Simulation summary

Within PBEsol, the band of the O-H stretch of weakly hydrogen-bonded OH bonded to Si (the higher in wavenumber of 2 such; 2 modes per cell) at the reacting site before the step O-SiMe3* + Al2Me6 → O-Al2Me5* + SiMe4 (earlier: SiMe3(NMe2) binds at O-H and loses NMe2 as HNMe2) on OH-terminated α-cristobalite SiO2(101) with 4.9 single Si-OH groups per nm² (A_cell = 1.6 nm²) (remark: such values missed their lab check in r2SCAN+rVV10) is found to have a harmonic freq. (intensity-weighted avg.) of 3575 cm⁻¹.